Simulation summary

| compound | space group | method | result |
|---|---|---|---|
| Rb$_{3}$LaBr$_{6}$ | R$\bar{3}$, rhombohedral | r2SCAN meta-GGA | min. optical phonon freq. at Γ (imag. as negative) 36.31 cm^-1; ε$_{∞}$ (isotropic average) 2.525; direction-averaged n(0) 1.589; optical birefringence (extraordinary minus ordinary) 0.020 |
| In$_{4}$NAs$_{2}$Sb | P3m1, trigonal | r2SCAN meta-GGA | formation energy per atom -0.05 eV/atom |
| Ni2Co3 | I4/mmm | r2SCAN meta-GGA | min. optical phonon freq. at Γ (imag. as negative) 177.3 cm^-1 |
| TaVNi$_{2}$Al$_{2}$ | P$\bar{4}$m2, tetragonal | DFT-LDA | G$_{Hill}$ 85.44 GPa; Young's modulus (Voigt–Reuss–Hill average) 220.1 GPa; elastic modulus C$_{11}$ 287.8 GPa; elastic modulus C$_{12}$ 119.4 GPa; elastic modulus C$_{13}$ 111.2 GPa; elastic modulus C$_{33}$ 295.4 GPa |